Ga2Al2Sb3As [P3m1] / SCAN / lowest photon energy hν with α ≥ 10 μm⁻¹: 2.026 eV / reflectance R at λ = 589 nm: 39.30 % / real refractive index (589 nm): 4.285 / imaginary refractive index (589 nm): 0.553 / real refractive index (193 nm): 0.940 / imaginary refractive index (193 nm): 2.420
NbHf2AlO8 [I-4m2], ε_biax = -2.4% in the (001) plane, all other strains zero / r2SCAN meta-GGA / lowest photon energy hν with α ≥ 10 μm⁻¹: 4.490 eV / reflectance R at λ = 589 nm: 13.44 % / real refractive index (589 nm): 2.158 / imaginary refractive index (589 nm): 0.000 / real refractive index (193 nm): 2.615 / imaginary refractive index (193 nm): 0.698
In4PAs2Sb [I-4] / r2SCAN meta-GGA / lowest photon energy hν with α ≥ 10 μm⁻¹: 1.732 eV / reflectance R at λ = 589 nm: 39.32 % / real refractive index (589 nm): 3.942 / imaginary refractive index (589 nm): 1.250 / real refractive index (193 nm): 1.071 / imaginary refractive index (193 nm): 2.352
InS [Pnnm], applied [010]–[100] shear of +3.38% / r2SCAN meta-GGA / lowest photon energy hν with α ≥ 10 μm⁻¹: 2.288 eV / reflectance R at λ = 589 nm: 30.84 % / real refractive index (589 nm): 3.497 / imaginary refractive index (589 nm): 0.059 / real refractive index (193 nm): 1.760 / imaginary refractive index (193 nm): 1.895
Ga4AlP5 [I-4m2], at 3 GPa / DD-r2SCANH / lowest photon energy hν with α ≥ 10 μm⁻¹: 3.741 eV / reflectance R at λ = 589 nm: 26.05 % / real refractive index (589 nm): 3.085 / imaginary refractive index (589 nm): 0.000 / imaginary refractive index (193 nm): 3.042
WNiO4 [P2/c], biaxial ε∥ = -2%, (010) plane / DFT (PBEsol) / lowest photon energy hν with α ≥ 10 μm⁻¹: 2.142 eV / reflectance R at λ = 589 nm: 29.49 % / real refractive index (589 nm): 3.310 / imaginary refractive index (589 nm): 0.449 / real refractive index (193 nm): 1.801 / imaginary refractive index (193 nm): 1.188
Ga2SiSe [I-42d], applied [100]–[001] shear of +4.5% / DFT (PBEsol) / lowest photon energy hν with α ≥ 10 μm⁻¹: 1.651 eV / reflectance R at λ = 589 nm: 43.93 % / real refractive index (589 nm): 4.255 / imaginary refractive index (589 nm): 1.655 / real refractive index (193 nm): 1.016 / imaginary refractive index (193 nm): 2.466
SiH4 [C2/c], at p = 6 GPa / r2SCAN0 / lowest photon energy hν with α ≥ 10 μm⁻¹: 8.254 eV / reflectance R at λ = 589 nm: 7.925 % / real refractive index (589 nm): 1.784 / imaginary refractive index (589 nm): 0.000 / real refractive index (193 nm): 2.089 / imaginary refractive index (193 nm): 0.000